Calculated properties

Within r2SCAN shifted to the HSE06 gap + SOC, monoclinic Pb3CsBr7 in C2/m is found to have an onset of direct absorption at 1 per μm of 2.85 eV, a calculated onset above band gap of 0.05 eV, an onset of direct absorption at 10 per μm of 3.04 eV, a direct absorption at 589 nm of 0.00 per μm and an efficiency of an ideal solar cell 0.5 μm thick by direct absorption of 6.2 %.
orthorhombic CuCaF4 in Pnc2 was studied in r2SCAN shifted to the HSE06 gap, where its onset of direct absorption at 1 per μm equals 4.38 eV, its calculated onset above band gap equals 0.40 eV, its onset of direct absorption at 10 per μm equals 4.44 eV, its direct absorption at 589 nm equals 0.00 per μm and its efficiency of an ideal solar cell 0.5 μm thick by direct absorption equals 0.0 %.
monoclinic CrNaP2S6 in P2_1/c was studied in r2SCAN shifted to the HSE06 gap, where its onset of direct absorption at 1 per μm equals 2.87 eV, its calculated onset above band gap equals 0.01 eV, its onset of direct absorption at 10 per μm equals 3.00 eV, its direct absorption at 589 nm equals 0.00 per μm and its efficiency of an ideal solar cell 0.5 μm thick by direct absorption equals 6.1 %.
tetragonal SnBa3O5 in I4/mcm was studied in r2SCAN shifted to the HSE06 gap, where its onset of direct absorption at 1 per μm equals 4.03 eV, its calculated onset above band gap equals 1.13 eV, its onset of direct absorption at 10 per μm equals 5.38 eV, its direct absorption at 589 nm equals 0.00 per μm and its efficiency of an ideal solar cell 0.5 μm thick by direct absorption equals 1.1 %.
Within r2SCAN+rVV10 shifted to the HSE06 gap, monoclinic C14H12N2O4S in P2_1 is found to have an onset of direct absorption at 1 per μm of 3.24 eV, a calculated onset above band gap of 0.07 eV, an onset of direct absorption at 10 per μm of 4.22 eV, a direct absorption at 589 nm of 0.00 per μm and an efficiency of an ideal solar cell 0.5 μm thick by direct absorption of 2.1 %.
Within r2SCAN+rVV10 shifted to the HSE06 gap, C9H11BrN2O4 in P21 is found to have an onset of direct absorption at 1 per μm of 4.07 eV, a calculated onset above band gap of 0.01 eV, an onset of direct absorption at 10 per μm of 4.10 eV, a direct absorption at 589 nm of 0.00 per μm and an efficiency of an ideal solar cell 0.5 μm thick by direct absorption of 0.0 %.
Within r2SCAN shifted to the HSE06 gap, orthorhombic Hg2RbF5 in Cmcm is found to have an onset of direct absorption at 1 per μm of 3.68 eV, a calculated onset above band gap of 0.61 eV, an onset of direct absorption at 10 per μm of 4.81 eV, a direct absorption at 589 nm of 0.00 per μm and an efficiency of an ideal solar cell 0.5 μm thick by direct absorption of 0.8 %.
Within r2SCAN+rVV10 shifted to the HSE06 gap, triclinic C10H9FN2O4 in P-1 is found to have an onset of direct absorption at 1 per μm of 3.41 eV, a calculated onset above band gap of 0.07 eV, an onset of direct absorption at 10 per μm of 3.48 eV, a direct absorption at 589 nm of 0.00 per μm and an efficiency of an ideal solar cell 0.5 μm thick by direct absorption of 1.7 %.
CsUF5 in Imma was studied in r2SCAN+U shifted to the HSE06 gap, where its onset of direct absorption at 1 per μm equals 4.31 eV, its calculated onset above band gap equals 0.57 eV, its onset of direct absorption at 10 per μm equals 6.59 eV, its direct absorption at 589 nm equals 0.00 per μm and its efficiency of an ideal solar cell 0.5 μm thick by direct absorption equals 0.0 %.
trigonal Sr6N3Br2Cl in P-3m1 was studied in r2SCAN shifted to the HSE06 gap, where its onset of direct absorption at 1 per μm equals 2.95 eV, its calculated onset above band gap equals 0.02 eV, its onset of direct absorption at 10 per μm equals 3.66 eV, its direct absorption at 589 nm equals 0.00 per μm and its efficiency of an ideal solar cell 0.5 μm thick by direct absorption equals 5.1 %.
NiMn(OH)2Cl2 in P3m1 was studied in r2SCAN+U+rVV10 shifted to the HSE06 gap, where its onset of direct absorption at 1 per μm equals 4.03 eV, its calculated onset above band gap equals 0.40 eV, its onset of direct absorption at 10 per μm equals 5.54 eV, its direct absorption at 589 nm equals 0.00 per μm and its efficiency of an ideal solar cell 0.5 μm thick by direct absorption equals 0.1 %.
Within r2SCAN+rVV10 shifted to the HSE06 gap, monoclinic C7H4ONBr in P2_1 is found to have an onset of direct absorption at 1 per μm of 3.50 eV, a calculated onset above band gap of 0.00 eV, an onset of direct absorption at 10 per μm of 3.54 eV, a direct absorption at 589 nm of 0.00 per μm and an efficiency of an ideal solar cell 0.5 μm thick by direct absorption of 1.2 %.
CuTaF6 in R-3 was studied in r2SCAN shifted to the HSE06 gap, where its onset of direct absorption at 1 per μm equals 2.85 eV, its calculated onset above band gap equals 0.06 eV, its onset of direct absorption at 10 per μm equals 2.86 eV, its direct absorption at 589 nm equals 0.00 per μm and its efficiency of an ideal solar cell 0.5 μm thick by direct absorption equals 6.0 %.
Within r2SCAN+U shifted to the HSE06 gap, tetragonal GaMnMgO4 in P4_122 is found to have an onset of direct absorption at 1 per μm of 3.32 eV, a calculated onset above band gap of 0.08 eV, an onset of direct absorption at 10 per μm of 5.09 eV, a direct absorption at 589 nm of 0.00 per μm and an efficiency of an ideal solar cell 0.5 μm thick by direct absorption of 0.9 %.
Within r2SCAN+U shifted to the HSE06 gap, Ca(VO)2(PO4)2 in Fdd2 is found to have an onset of direct absorption at 1 per μm of 3.45 eV, a calculated onset above band gap of 0.18 eV, an onset of direct absorption at 10 per μm of 4.83 eV, a direct absorption at 589 nm of 0.00 per μm and an efficiency of an ideal solar cell 0.5 μm thick by direct absorption of 1.3 %.
Within r2SCAN+U shifted to the HSE06 gap, brownmillerite-type Fe2Sr2O5 in Ima2 is found to have an onset of direct absorption at 1 per μm of 3.58 eV, a calculated onset above band gap of 0.32 eV, an onset of direct absorption at 10 per μm of 4.10 eV, a direct absorption at 589 nm of 0.00 per μm and an efficiency of an ideal solar cell 0.5 μm thick by direct absorption of 1.1 %.
triclinic C11H8AgN5O3 in P-1 was studied in r2SCAN+rVV10 shifted to the HSE06 gap, where its onset of direct absorption at 1 per μm equals 3.45 eV, its calculated onset above band gap equals 0.04 eV, its onset of direct absorption at 10 per μm equals 4.18 eV, its direct absorption at 589 nm equals 0.00 per μm and its efficiency of an ideal solar cell 0.5 μm thick by direct absorption equals 1.3 %.
CsSbTeO6 in Imma was studied in r2SCAN shifted to the HSE06 gap, where its onset of direct absorption at 1 per μm equals 3.55 eV, its calculated onset above band gap equals 0.93 eV, its onset of direct absorption at 10 per μm equals 4.63 eV, its direct absorption at 589 nm equals 0.00 per μm and its efficiency of an ideal solar cell 0.5 μm thick by direct absorption equals 0.9 %.
Within r2SCAN shifted to the HSE06 gap, Y2MgF8 in C2/m is found to have an onset of direct absorption at 1 per μm of 9.65 eV, a calculated onset above band gap of 0.08 eV, an onset of direct absorption at 10 per μm of 10.16 eV, a direct absorption at 589 nm of 0.00 per μm and an efficiency of an ideal solar cell 0.5 μm thick by direct absorption of 0.0 %.
LaNbO4 in Cmc21 was studied in r2SCAN shifted to the HSE06 gap, where its onset of direct absorption at 1 per μm equals 4.67 eV, its calculated onset above band gap equals 0.25 eV, its onset of direct absorption at 10 per μm equals 5.09 eV, its direct absorption at 589 nm equals 0.00 per μm and its efficiency of an ideal solar cell 0.5 μm thick by direct absorption equals 0.0 %.
CaHAsO4·2H2O in Cc was studied in r2SCAN+rVV10 shifted to the HSE06 gap, where its onset of direct absorption at 1 per μm equals 6.63 eV, its calculated onset above band gap equals 0.30 eV, its onset of direct absorption at 10 per μm equals 7.30 eV, its direct absorption at 589 nm equals 0.00 per μm and its efficiency of an ideal solar cell 0.5 μm thick by direct absorption equals 0.0 %.
Rb2U3PuO12 in R-3m was studied in r2SCAN shifted to the HSE06 gap, where its onset of direct absorption at 1 per μm equals 3.30 eV, its calculated onset above band gap equals 0.09 eV, its onset of direct absorption at 10 per μm equals 4.76 eV, its direct absorption at 589 nm equals 0.00 per μm and its efficiency of an ideal solar cell 0.5 μm thick by direct absorption equals 1.2 %.
Within r2SCAN+rVV10 shifted to the HSE06 gap, orthorhombic MgTl2Cl3F in Immm is found to have an onset of direct absorption at 1 per μm of 3.40 eV, a calculated onset above band gap of 0.25 eV, an onset of direct absorption at 10 per μm of 4.57 eV, a direct absorption at 589 nm of 0.00 per μm and an efficiency of an ideal solar cell 0.5 μm thick by direct absorption of 1.5 %.
C7H7NO4 in Pna21 was studied in r2SCAN+rVV10 shifted to the HSE06 gap, where its onset of direct absorption at 1 per μm equals 3.13 eV, its calculated onset above band gap equals 0.02 eV, its onset of direct absorption at 10 per μm equals 3.28 eV, its direct absorption at 589 nm equals 0.00 per μm and its efficiency of an ideal solar cell 0.5 μm thick by direct absorption equals 2.7 %.